First-principles data

We ran HISS+SOC on AuRhO2(10-10) (P63/mmc, #194) (10.6 Å film) and found that its calculated E_g is 1.30 eV.
We ran DFT-PBEsol on Y substituting for Sc (12-fold site) in Sc6Sn2Si (P31m) (1 in 18) and found that its lattice parameter a is 7.700 Å, its unit-cell parameter c is 3.867 Å, its average bond length at the dopant site (12 nearest neighbors) is 3.200 Å and its relative variation of the volume per atom is 1.372 %.